Relaxed structures from a DFT study of these cases:
- N on O's site with added H near the interface of amorphous Al2O3 on ZnO(11-20)
- N on O's site near the interface of amorphous Al2O3 on ZnO(11-20)

They can include metastable forms and reference structures, such as a clean host or a free molecule. Learned potentials proposed many of the starting structures, and made any amorphous part.

A periodic cell (Al50HNO138Zn64, charge +3, net moment 1 μB), relaxed in HSE06:
254
Lattice="11.2082 0 0 0 10.4233 0 0 0 24.4161" pbc="T T T"
Zn 7.524 2.71 0.21
O 9.643 1.792 0.532
O 3.899 7.171 0.475
Zn 3.798 5.166 0.569
O 7.526 10.06 0.582
Zn 9.515 10.252 0.568
Zn 1.821 2.634 0.726
O 1.82 4.638 0.737
O 7.538 4.603 0.674
O 3.75 2.113 0.796
O 9.427 7.314 0.817
Zn 1.966 7.941 0.77
Zn 7.588 7.95 0.802
O 1.972 9.839 0.781
Zn 3.714 0.103 0.89
Zn 9.272 5.284 0.932
O 6.675 2.091 2.194
Zn 10.308 2.548 2.232
O 4.689 4.658 2.248
Zn 6.602 5.194 2.216
Zn 4.783 7.81 2.216
Zn 0.992 0.005 2.31
Zn 6.679 0.143 2.283
O 1.002 1.995 2.342
O 6.633 7.196 2.315
O 4.831 9.803 2.298
O 10.34 9.804 2.325
Zn 4.834 2.691 2.361
O 10.368 4.546 2.364
O 1.074 7.197 2.41
Zn 10.437 7.846 2.408
Zn 1 5.242 2.456
Zn 7.575 2.633 3.836
Zn 9.43 0.003 3.936
O 3.86 1.976 3.929
O 9.44 1.981 3.92
Zn 1.98 2.581 3.943
O 7.547 4.604 3.903
Zn 3.835 5.231 3.916
O 3.857 7.209 3.869
Zn 7.575 7.811 3.898
O 7.568 9.799 3.889
Zn 3.851 10.413 3.895
O 1.984 4.561 3.998
Zn 9.419 5.184 3.98
O 9.442 7.17 3.984
Zn 1.999 7.848 3.991
O 1.972 9.82 3.962
O 6.673 1.967 5.522
Zn 4.801 2.597 5.53
Zn 10.385 2.585 5.527
O 4.775 4.575 5.546
Zn 6.648 5.187 5.519
O 6.643 7.171 5.53
Zn 4.777 7.793 5.499
O 4.795 9.771 5.508
Zn 1.002 10.416 5.54
Zn 6.655 10.416 5.501
O 1.048 1.967 5.59
O 10.383 4.562 5.597
Zn 1.045 5.18 5.6
O 1.042 7.161 5.595
Zn 10.396 7.796 5.566
O 10.348 9.779 5.592
Zn 7.66 7.816 7.022
Zn 3.778 10.421 7.024
Zn 7.631 2.554 7.116
O 7.614 4.535 7.139
O 3.821 7.13 7.127
O 3.865 1.968 7.177
O 9.505 1.954 7.219
Zn 1.986 2.58 7.191
O 1.976 4.552 7.239
Zn 3.848 5.15 7.167
Zn 9.482 5.165 7.221
O 9.482 7.159 7.233
Zn 1.96 7.771 7.194
O 1.935 9.752 7.165
O 7.598 9.773 7.175
Zn 9.471 10.407 7.225
O 6.578 7.074 8.604
O 4.682 9.743 8.622
Zn 4.679 7.786 8.717
Zn 6.555 10.382 8.688
O 6.721 1.912 8.802
Zn 4.841 2.556 8.763
Zn 10.455 2.582 8.804
O 4.803 4.53 8.821
Zn 6.687 5.038 8.753
Zn 10.423 7.756 8.824
Zn 1.106 10.378 8.79
O 1.117 1.933 8.887
O 10.413 4.558 8.883
Zn 1.093 5.152 8.874
O 1.095 7.147 8.898
O 10.403 9.747 8.899
H 6.999 7.487 9.361
Zn 3.88 10.412 10.241
Zn 7.693 2.492 10.395
O 7.628 4.494 10.365
Zn 2.129 7.747 10.434
N 6.73 9.345 10.422
O 2.066 9.725 10.414
O 4.015 1.916 10.461
O 9.582 1.851 10.485
Zn 2.127 2.548 10.46
O 2.071 4.533 10.489
Zn 3.945 5.112 10.479
Zn 9.494 5.122 10.532
O 4.006 7.115 10.457
O 9.521 7.175 10.502
Zn 9.997 10.409 10.636
Zn 7.982 8.046 11.225
O 5.618 9.446 11.219
Zn 10.671 2.438 12.049
O 6.806 1.819 12.116
Zn 4.88 2.502 12.147
O 10.584 4.391 12.071
Zn 6.833 5.077 12.092
Zn 4.974 7.527 12.112
Zn 10.613 7.573 12.113
O 1.34 1.812 12.154
O 4.909 4.524 12.194
Zn 1.217 5.102 12.197
O 1.319 7.161 12.223
Zn 1.352 10.268 12.188
O 10.633 9.582 12.264
O 6.815 7.018 12.497
Zn 6.588 10.374 12.699
O 8.118 4.128 13.121
O 8.138 9.216 13.059
O 9.338 6.495 13.201
O 2.909 9.376 13.16
O 9.357 1.519 13.421
O 3.701 1.636 13.467
Al 7.836 2.476 13.463
O 2.472 4.24 13.451
O 3.799 6.78 13.488
Al 2.344 7.757 13.58
Al 2.172 2.494 13.75
Al 9.759 4.81 13.677
Al 4.026 5.035 13.747
Al 8.059 7.545 13.816
Al 9.623 9.942 13.951
Al 3.811 0.056 14.209
O 0.559 2.918 14.341
O 0.227 5.576 14.402
O 5.551 10.139 14.35
O 11.169 0.258 14.63
O 6.795 2.05 14.805
Al 10.42 1.949 14.863
O 9.742 8.297 14.866
O 4.917 4.252 15.009
O 1.294 8.155 15.004
O 9.547 3.69 15.113
Al 11.037 7.11 15.161
Al 1.322 4.386 15.313
O 7.462 7.215 15.401
O 8.566 0.052 15.476
Al 6.819 0.371 15.454
O 2.659 0.218 15.605
Al 1.038 9.834 15.722
O 2.512 2.903 15.756
O 2.779 5.518 15.782
Al 6.127 3.238 15.957
O 4.947 7.75 16.347
O 6.942 4.8 16.422
Al 3.697 4.091 16.493
O 10.221 1.81 16.622
Al 6.236 6.448 16.559
Al 8.775 7.544 16.601
O 10.307 6.622 16.683
Al 10.083 3.565 16.798
Al 3.22 1.488 16.901
O 4.696 2.573 16.889
O 0.444 4.371 16.914
Al 3.489 6.758 17.021
Al 9.512 0.174 17.083
O 6.332 10.418 17.061
O 0.01 9.764 17.187
O 7.268 2.56 17.317
O 4.723 5.476 17.484
O 1.791 6.864 17.742
O 8.916 8.904 17.731
Al 5.051 9.088 17.69
O 3.924 0.018 17.843
Al 7.527 4.194 17.947
O 7.406 6.94 17.853
Al 0.26 5.943 18.005
O 9.269 4.38 18.153
Al 7.017 1.14 18.297
O 2.121 1.528 18.367
O 2.977 3.984 18.372
O 3.954 7.864 18.509
O 8.706 0.749 18.618
Al 11.106 9.024 18.836
Al 7.69 8.321 18.924
Al 1.425 3.06 19
Al 4.563 4.516 19.006
O 10.718 7.29 19.134
Al 2.828 0.122 19.207
O 6.304 4.124 19.228
Al 2.403 7.683 19.194
O 6.195 9.238 19.176
O 1.64 9.243 19.301
O 10.945 2.432 19.38
O 0.578 4.769 19.427
Al 10.052 3.964 19.77
O 6.309 1.488 19.966
Al 9.729 1.286 20.066
O 8.674 2.816 20.244
O 10.409 9.965 20.156
O 2.139 6.686 20.522
O 8.177 7.795 20.505
Al 5.709 10.307 20.523
Al 7.01 3.123 20.58
O 4.087 4.804 20.669
Al 2.201 4.889 20.744
Al 9.797 6.995 20.659
O 3.912 10.324 20.651
O 1.93 3.08 20.759
O 9.538 5.252 20.895
O 6.833 4.422 21.775
O 11.017 7.697 21.767
O 10.12 1.188 21.919
O 6.649 9.668 21.854
Al 10.872 9.947 21.933
O 1.374 0.209 21.962
Al 5.222 5.112 22.028
Al 1.67 2.012 22.121
O 5.42 6.869 22.094
Al 7.077 7.801 22.113
Al 1.557 7.157 22.176
Al 3.111 10.142 22.335
O 1.762 5.317 22.394
Al 8.661 4.972 22.498
O 2.897 8.311 22.529
O 3.295 1.592 22.681
O 8.472 6.811 22.743
O 8.757 3.303 23.007
Al 10.105 2.291 23.311
O 0.664 2.775 23.4
O 4.561 4.19 23.411
Al 4.549 7.94 23.383
O 10.146 9.271 23.425
O 4.501 9.827 23.546
O 6.107 1.592 23.6
Al 4.539 2.416 23.633
O 10.258 5.331 23.594
Al 10.184 7.42 23.551
Al 6.339 10.174 23.606
Al 0.788 5.145 23.803
O 6.354 8.244 23.786
O 0.819 7.03 23.919

A periodic cell (Al50HNO138Zn64, charge +2), relaxed in HSE06:
254
Lattice="11.2082 0 0 0 10.4233 0 0 0 24.4161" pbc="T T T"
Zn 7.539 2.703 0.236
O 3.936 7.166 0.495
O 9.637 1.754 0.573
Zn 3.822 5.162 0.607
O 7.55 10.048 0.599
Zn 9.535 10.218 0.584
O 1.852 4.637 0.748
O 7.559 4.598 0.71
O 3.765 2.089 0.831
Zn 1.844 2.628 0.774
O 9.46 7.294 0.828
Zn 1.993 7.924 0.77
Zn 7.619 7.931 0.817
O 1.993 9.821 0.797
Zn 3.736 0.082 0.904
Zn 9.307 5.261 0.921
O 6.688 2.075 2.214
Zn 10.32 2.526 2.248
Zn 6.624 5.188 2.246
Zn 4.813 7.8 2.239
Zn 6.7 0.127 2.294
O 4.712 4.646 2.284
O 6.664 7.19 2.345
O 4.852 9.789 2.316
O 10.364 9.777 2.34
Zn 1.012 10.409 2.323
O 1.012 1.973 2.372
Zn 4.853 2.679 2.385
O 10.388 4.524 2.37
O 1.102 7.18 2.417
Zn 10.46 7.821 2.421
Zn 1.016 5.228 2.459
O 3.87 1.959 3.944
O 9.444 1.956 3.928
Zn 7.583 2.613 3.858
O 7.562 4.585 3.929
Zn 3.849 5.218 3.942
O 3.882 7.195 3.89
O 7.585 9.775 3.897
Zn 3.869 10.396 3.91
Zn 9.443 10.402 3.941
Zn 1.994 2.567 3.96
O 1.998 4.547 4.004
Zn 9.433 5.161 3.982
O 9.463 7.144 3.991
Zn 2.02 7.828 4.003
Zn 7.596 7.788 3.952
O 1.993 9.799 3.97
O 6.678 1.933 5.53
Zn 4.814 2.572 5.546
Zn 10.386 2.558 5.532
Zn 6.66 5.175 5.543
Zn 4.807 7.773 5.523
O 4.809 9.751 5.517
Zn 1.013 10.388 5.544
Zn 6.675 10.377 5.516
O 1.048 1.941 5.587
O 4.79 4.549 5.559
O 10.396 4.534 5.599
Zn 1.051 5.167 5.602
O 1.061 7.145 5.607
O 6.672 7.155 5.59
Zn 10.4 7.769 5.584
O 10.364 9.751 5.59
Zn 3.796 10.385 7.045
Zn 7.618 2.532 7.132
O 3.864 1.937 7.18
O 9.489 1.91 7.202
Zn 1.994 2.562 7.171
O 1.989 4.532 7.232
O 7.613 4.504 7.155
Zn 3.863 5.138 7.176
Zn 9.475 5.138 7.214
O 3.867 7.112 7.154
O 9.484 7.123 7.227
Zn 2.009 7.747 7.2
Zn 7.611 7.734 7.197
O 1.949 9.726 7.16
O 7.603 9.723 7.175
Zn 9.462 10.361 7.214
O 4.686 9.694 8.632
Zn 4.834 7.725 8.733
Zn 6.54 10.333 8.668
O 1.096 1.906 8.843
O 6.698 1.878 8.794
Zn 4.837 2.536 8.766
Zn 10.433 2.541 8.777
O 4.798 4.502 8.823
Zn 6.679 5.089 8.756
O 6.69 7.056 8.835
Zn 10.432 7.714 8.81
Zn 1.123 10.351 8.782
O 10.42 4.508 8.861
Zn 1.084 5.139 8.853
O 1.1 7.128 8.88
O 10.419 9.711 8.88
Zn 3.932 10.366 10.275
O 9.527 1.803 10.449
Zn 7.639 2.459 10.393
Zn 2.116 2.56 10.37
O 7.639 4.439 10.351
O 3.96 7.103 10.417
Zn 2.107 7.746 10.42
O 2.076 9.724 10.412
O 3.985 1.898 10.459
O 2.03 4.537 10.484
Zn 3.912 5.112 10.451
Zn 9.497 5.087 10.496
O 9.505 7.108 10.456
Zn 7.618 7.63 10.469
N 6.854 9.486 10.469
Zn 9.991 10.367 10.602
H 7.489 10.111 10.96
O 5.624 9.52 11.292
O 1.236 1.812 12.027
Zn 10.56 2.445 11.995
Zn 6.807 5.029 12.043
Zn 4.96 7.609 12.001
Zn 4.862 2.497 12.134
O 10.547 4.395 12.083
O 4.9 4.512 12.133
Zn 10.492 7.617 12.081
O 6.781 1.82 12.164
Zn 1.169 5.172 12.202
O 1.27 7.224 12.238
Zn 1.32 10.246 12.163
O 6.783 6.998 12.315
O 10.597 9.61 12.255
Zn 6.478 10.366 12.833
O 8.082 4.152 13.144
O 8.079 9.298 13.193
O 2.89 9.437 13.177
O 2.489 4.235 13.336
O 9.302 6.547 13.257
O 9.355 1.545 13.445
O 3.825 6.808 13.41
O 3.615 1.673 13.451
Al 2.08 2.526 13.463
Al 7.824 2.492 13.492
Al 7.913 7.57 13.6
Al 2.376 7.793 13.559
Al 9.726 4.853 13.68
Al 4.02 5.049 13.667
Al 9.615 9.986 13.947
Al 3.727 0.13 14.276
O 0.645 2.896 14.375
O 0.264 5.559 14.365
O 5.456 10.202 14.482
O 11.175 0.306 14.626
O 6.837 2.049 14.868
Al 10.451 1.988 14.872
O 4.922 4.191 14.895
O 9.985 8.402 14.855
O 1.412 8.177 15.044
O 9.565 3.701 15.084
Al 11.184 7.1 15.142
O 7.553 7.386 15.343
Al 1.312 4.348 15.381
O 8.562 0.005 15.538
Al 6.814 0.369 15.511
O 2.602 0.299 15.673
O 2.8 5.56 15.669
Al 1.006 9.858 15.738
O 2.469 3.03 16.037
Al 6.183 3.274 15.993
Al 3.798 4.154 16.327
O 6.881 4.911 16.276
O 4.997 7.758 16.349
Al 9.014 7.842 16.294
Al 6.348 6.589 16.445
O 10.171 1.839 16.62
O 10.338 6.706 16.629
Al 9.964 3.593 16.82
O 4.706 2.667 16.946
O 0.329 4.419 16.882
Al 3.188 1.587 16.982
Al 3.47 6.748 16.999
O 6.328 0.127 17.138
Al 9.478 0.218 17.126
O 11.15 9.772 17.216
O 7.313 2.794 17.369
O 4.555 5.381 17.5
O 1.752 6.826 17.71
O 8.753 8.848 17.691
Al 5.026 9.128 17.713
O 3.911 0.065 17.865
Al 7.439 4.633 17.95
Al 0.188 5.933 17.999
O 7.236 6.645 18.006
O 9.202 4.484 18.161
Al 7.049 1.329 18.287
O 3.891 7.884 18.435
O 2.147 1.595 18.49
O 8.691 0.774 18.636
O 2.809 4.153 18.909
Al 7.625 8.142 18.893
Al 11.123 9.046 18.878
Al 4.52 4.535 19.091
O 10.7 7.326 19.125
Al 2.836 0.139 19.248
Al 1.334 3.078 19.15
Al 2.362 7.647 19.158
O 6.162 9.129 19.171
O 6.277 4.207 19.252
O 1.649 9.241 19.307
O 10.873 2.418 19.365
O 0.404 4.769 19.404
Al 9.984 3.981 19.755
O 6.3 1.514 19.95
Al 9.706 1.293 20.11
O 10.402 9.976 20.183
O 8.655 2.809 20.3
O 2.182 6.642 20.495
O 8.178 7.765 20.502
Al 5.75 10.289 20.481
Al 6.993 3.174 20.55
Al 2.349 4.818 20.718
Al 9.812 6.987 20.66
O 3.946 10.315 20.664
O 4.206 4.756 20.821
O 1.768 3.066 20.908
O 9.492 5.26 20.906
O 6.896 4.413 21.823
O 11.05 7.682 21.759
O 6.669 9.669 21.846
O 1.396 0.164 22.002
O 10.149 1.181 21.963
Al 10.889 9.928 21.955
Al 5.306 5.099 22.137
O 5.471 6.857 22.139
Al 1.61 7.121 22.147
Al 7.112 7.8 22.12
Al 1.651 1.962 22.217
Al 3.149 10.119 22.343
O 1.842 5.303 22.389
Al 8.676 4.963 22.507
O 2.945 8.285 22.521
O 3.309 1.573 22.715
O 8.499 6.812 22.769
O 8.805 3.316 23.083
Al 10.122 2.27 23.366
Al 4.584 7.93 23.398
O 10.166 9.243 23.439
O 0.675 2.723 23.509
O 4.639 4.169 23.509
O 6.128 1.575 23.633
O 10.309 5.34 23.591
Al 10.221 7.391 23.554
O 4.526 9.813 23.564
Al 6.366 10.166 23.611
Al 4.558 2.394 23.669
Al 0.846 5.143 23.786
O 6.392 8.253 23.799
O 0.867 7.023 23.906

A periodic cell (Al50HNO138Zn64, charge +1, net moment 1 μB), relaxed in HSE06:
254
Lattice="11.2082 0 0 0 10.4233 0 0 0 24.4161" pbc="T T T"
Zn 7.546 2.7 0.24
O 3.947 7.163 0.492
O 9.646 1.746 0.565
Zn 3.833 5.159 0.602
O 7.555 10.046 0.59
Zn 9.544 10.211 0.58
O 1.861 4.635 0.738
O 7.561 4.604 0.695
O 3.776 2.086 0.822
Zn 1.854 2.625 0.766
O 9.469 7.294 0.817
Zn 2.002 7.923 0.767
Zn 7.627 7.933 0.813
O 2.002 9.82 0.795
Zn 3.746 0.079 0.909
Zn 9.312 5.259 0.911
O 6.707 2.078 2.192
Zn 10.334 2.523 2.24
Zn 6.638 5.194 2.243
Zn 4.827 7.803 2.243
Zn 6.718 0.126 2.298
O 4.726 4.647 2.274
O 6.68 7.196 2.343
O 4.866 9.793 2.315
O 10.376 9.776 2.332
Zn 1.026 10.406 2.331
O 1.026 1.972 2.363
Zn 4.869 2.679 2.377
O 10.398 4.525 2.352
O 1.115 7.181 2.41
Zn 10.471 7.82 2.417
Zn 1.025 5.228 2.455
O 3.888 1.962 3.93
O 9.46 1.956 3.911
Zn 7.599 2.613 3.85
O 7.576 4.588 3.915
Zn 3.864 5.219 3.938
O 3.899 7.197 3.886
O 7.601 9.782 3.899
Zn 3.888 10.399 3.925
Zn 2.01 2.566 3.955
O 2.012 4.548 3.991
Zn 9.449 5.162 3.978
O 9.481 7.145 3.984
Zn 2.035 7.829 4.005
Zn 7.613 7.796 3.96
O 2.011 9.8 3.97
Zn 9.465 10.401 3.951
O 6.693 1.939 5.505
Zn 4.831 2.573 5.543
Zn 10.405 2.552 5.527
O 4.806 4.553 5.545
Zn 6.679 5.178 5.541
Zn 4.83 7.776 5.526
O 4.831 9.752 5.519
Zn 6.699 10.38 5.545
O 1.068 1.936 5.57
O 10.415 4.532 5.58
Zn 1.069 5.167 5.601
O 1.084 7.146 5.602
O 6.694 7.158 5.592
Zn 10.417 7.767 5.591
O 10.397 9.749 5.581
Zn 1.053 10.381 5.573
Zn 7.634 2.527 7.122
O 7.628 4.507 7.14
Zn 3.868 10.366 7.094
O 3.887 1.923 7.16
O 9.5 1.897 7.166
Zn 2.021 2.551 7.161
O 2.018 4.527 7.214
Zn 9.492 5.135 7.207
Zn 3.884 5.153 7.171
O 3.898 7.129 7.154
O 9.497 7.118 7.217
Zn 7.626 7.749 7.217
Zn 2.03 7.755 7.206
O 2.004 9.734 7.185
O 7.614 9.729 7.18
Zn 9.485 10.338 7.229
Zn 4.859 2.53 8.748
O 4.818 9.705 8.68
O 1.119 1.897 8.803
O 6.704 1.894 8.759
Zn 10.444 2.5 8.764
O 4.822 4.496 8.793
O 10.44 4.476 8.821
Zn 1.086 5.129 8.832
Zn 6.704 5.098 8.756
Zn 4.867 7.728 8.753
Zn 10.44 7.727 8.817
Zn 1.069 10.338 8.797
Zn 6.691 10.327 8.829
O 1.111 7.111 8.852
O 6.721 7.068 8.862
O 10.428 9.706 8.869
Zn 3.865 10.391 10.203
Zn 2.091 2.552 10.349
O 7.651 4.416 10.329
O 9.551 1.831 10.404
O 3.967 1.919 10.426
Zn 7.672 2.425 10.356
Zn 3.899 5.048 10.418
O 3.935 7.024 10.363
O 9.568 7.015 10.439
Zn 2.103 7.72 10.406
N 7.688 9.63 10.356
O 2.044 9.693 10.399
O 2.009 4.524 10.475
Zn 9.521 5.031 10.471
Zn 7.69 7.689 10.473
Zn 9.516 10.249 10.566
O 4.914 9.48 11.686
Zn 10.546 2.39 11.945
O 1.225 1.793 12.001
Zn 6.815 5 12.003
Zn 4.939 7.47 11.957
O 6.762 1.777 12.099
Zn 4.856 2.447 12.123
O 10.546 4.352 12.083
O 4.896 4.486 12.116
Zn 10.471 7.621 12.058
Zn 1.201 10.22 12.101
Zn 1.148 5.166 12.198
O 1.262 7.218 12.235
O 10.533 9.599 12.236
O 6.785 6.979 12.273
H 4.159 9.553 12.319
Zn 6.585 10.217 12.397
O 8.061 4.104 13.129
O 8.036 9.262 13.226
O 2.818 9.46 13.232
O 2.471 4.214 13.327
O 9.286 6.516 13.253
O 9.341 1.521 13.426
Al 7.79 2.434 13.437
Al 2.056 2.505 13.422
O 3.791 6.774 13.403
O 3.596 1.675 13.454
Al 4.008 5.016 13.642
Al 7.892 7.533 13.59
Al 2.356 7.782 13.562
Al 9.705 4.818 13.653
Al 9.614 9.96 13.904
Al 3.742 0.147 14.304
O 0.656 2.861 14.388
O 0.266 5.535 14.355
O 5.451 10.179 14.389
O 11.168 0.287 14.611
O 6.834 2.02 14.838
Al 10.437 1.968 14.849
O 9.984 8.379 14.832
O 4.911 4.171 14.88
O 9.57 3.69 15.07
Al 11.174 7.074 15.122
O 1.405 8.151 15.058
O 7.55 7.356 15.339
Al 6.799 0.3 15.394
Al 1.309 4.325 15.374
O 8.564 10.398 15.517
O 2.602 0.293 15.699
O 2.794 5.544 15.668
Al 1.005 9.846 15.72
Al 6.183 3.239 15.961
O 2.459 3.03 16.079
Al 3.801 4.143 16.315
O 6.865 4.886 16.261
O 4.993 7.734 16.331
Al 9.014 7.839 16.266
Al 6.343 6.566 16.436
O 10.163 1.825 16.603
O 10.333 6.696 16.619
Al 9.961 3.579 16.799
O 4.709 2.656 16.94
O 0.322 4.408 16.877
Al 3.185 1.584 16.989
Al 3.462 6.737 16.98
O 6.327 0.086 17.059
Al 9.469 0.205 17.093
O 11.143 9.762 17.203
O 7.307 2.772 17.351
O 4.544 5.37 17.498
O 1.748 6.809 17.707
O 8.752 8.821 17.681
Al 5.034 9.127 17.67
O 3.933 0.073 17.879
Al 7.427 4.601 17.928
Al 0.182 5.921 17.982
O 7.216 6.616 18.005
O 9.191 4.461 18.147
Al 7.032 1.286 18.229
O 3.882 7.893 18.407
O 2.149 1.583 18.505
O 8.681 0.754 18.611
O 2.801 4.145 18.92
Al 7.62 8.117 18.873
Al 11.115 9.037 18.859
Al 1.328 3.068 19.144
Al 4.515 4.521 19.08
O 10.699 7.316 19.117
Al 2.361 7.639 19.142
O 6.166 9.123 19.141
Al 2.84 0.121 19.244
O 6.269 4.185 19.238
O 1.643 9.231 19.299
O 10.869 2.405 19.352
O 0.394 4.76 19.396
Al 9.976 3.967 19.738
O 6.298 1.49 19.912
Al 9.697 1.278 20.085
O 10.397 9.965 20.173
O 8.654 2.792 20.293
Al 6.987 3.148 20.522
O 2.19 6.638 20.487
O 8.174 7.751 20.489
Al 5.751 10.273 20.456
Al 9.811 6.973 20.646
Al 2.349 4.81 20.708
O 3.948 10.297 20.662
O 4.209 4.748 20.814
O 1.756 3.061 20.908
O 9.487 5.247 20.893
O 6.896 4.388 21.804
O 11.05 7.664 21.75
O 6.666 9.659 21.83
Al 10.888 9.927 21.942
O 1.399 0.153 21.997
O 10.151 1.175 21.951
Al 5.312 5.085 22.125
O 5.478 6.844 22.134
Al 1.615 7.116 22.136
Al 7.116 7.791 22.108
Al 1.653 1.952 22.211
Al 3.155 10.11 22.339
O 1.846 5.299 22.381
Al 8.674 4.95 22.493
O 2.952 8.277 22.518
O 3.312 1.566 22.706
O 8.5 6.8 22.757
O 8.812 3.311 23.083
Al 10.127 2.261 23.357
Al 4.593 7.922 23.393
O 10.167 9.237 23.424
O 0.68 2.707 23.506
O 4.644 4.162 23.5
Al 10.225 7.384 23.541
O 6.134 1.569 23.617
O 10.316 5.338 23.58
O 4.531 9.806 23.562
Al 6.372 10.16 23.6
Al 4.564 2.387 23.66
Al 0.853 5.147 23.782
O 6.402 8.248 23.788
O 0.875 7.023 23.899
